Within r2SCAN meta-GGA, Ba2 Cu2 O3 (No. 12) is found to have a mean separation ⟨d⟩ between copper and its 2 closest neighbors of 1.784 Å.
Within r2SCAN meta-GGA, K3CuAg2C6 (C2/m) is found to have a mean separation ⟨d⟩ between copper and its 2 closest neighbors of 1.834 Å and a mean separation ⟨d⟩ between silver and its 2 closest neighbors of 2.027 Å.